Simulation summary

According to PBEsol, In2Al3GaN6 in Cm (remark: doubtful: it includes the strain energy of another functional's geometry) has a ΔH_mix relative to InGa2N3 (Cm) and InAl2N3 (Cm) of 0.381 meV atom⁻¹.